Calculated properties

BaPbZr2O6 (P4/mmm, No. 123) was studied in DFT-r2SCAN, where its density equals 7.069 g/cc, its mean nearest-neighbour (NN) spacing equals 2.264 angstrom, its a-axis lattice constant equals 5.914 angstrom, its lattice parameter c equals 4.184 angstrom and its mean interatomic distance between zirconium and its 6 nearest neighbouring atoms equals 2.091 angstrom.
Ge2ScBi3Se4Te4 (Pmm2) was studied in DFT-PBE, where its density equals 6.250 g/cc, its mean nearest-neighbour (NN) spacing equals 2.835 angstrom, its a-axis lattice constant equals 5.941 angstrom, its cell parameter along the b axis equals 6.039 angstrom, its lattice parameter c equals 12.17 angstrom and its mean interatomic distance between scandium and its 6 nearest neighbouring atoms equals 2.933 angstrom.
NaScAg2P2 (P-62m, No. 189) was studied in DFT-PBE, where its density equals 5.186 g/cc, its mean nearest-neighbour (NN) spacing equals 2.667 angstrom, its a-axis lattice constant equals 6.784 angstrom, its lattice parameter c equals 8.328 angstrom and its mean interatomic distance between phosphorus and its 9 nearest neighbouring atoms equals 2.788 angstrom.
Within DFT-PBEsol, Pt3SiGe (Cmcm, No. 63) is found to have a density of 14.71 g/cc, a mean nearest-neighbour (NN) spacing of 2.492 angstrom, an a-axis lattice constant of 3.441 angstrom, a cell parameter along the b axis of 12.02 angstrom, a lattice parameter c of 7.494 angstrom and a mean interatomic distance between germanium and its 7 nearest neighbouring atoms of 2.619 angstrom.
Within PBE+D3(BJ), As2SSeBrCl (Pm, No. 6) is found to have a density of 4.396 g/cc, a mean nearest-neighbour (NN) spacing of 2.498 angstrom, an a-axis lattice constant of 8.015 angstrom, a cell parameter along the b axis of 3.696 angstrom, a lattice parameter c of 9.595 angstrom and an angle β between the conventional lattice vectors a and c of 91.00 deg.
Ti3GeO8 (P3m1) was studied in DFT-PBEsol, where its density equals 2.035 g/cc, its mean nearest-neighbour (NN) spacing equals 1.776 angstrom, its a-axis lattice constant equals 5.830 angstrom, its lattice parameter c equals 9.541 angstrom and its mean interatomic distance between titanium and its 4 nearest neighbouring atoms equals 1.801 angstrom.
NdMn6Si6 (P6/mmm, No. 191) was studied in DFT-PBE (remark: doubtful), where its density equals 6.113 g/cc, its mean nearest-neighbour (NN) spacing equals 2.459 angstrom, its a-axis lattice constant equals 5.045 angstrom, its lattice parameter c equals 7.918 angstrom and its mean interatomic distance between silicon and its 6 nearest neighbouring atoms equals 2.503 angstrom.
Zn6Se3TeS2 (P2, No. 3) was studied in DFT-PBEsol, where its density equals 5.690 g/cc, its mean nearest-neighbour (NN) spacing equals 2.423 angstrom, its a-axis lattice constant equals 6.885 angstrom, its cell parameter along the b axis equals 3.894 angstrom, its lattice parameter c equals 8.935 angstrom and its angle β between the conventional lattice vectors a and c equals 90.08 deg.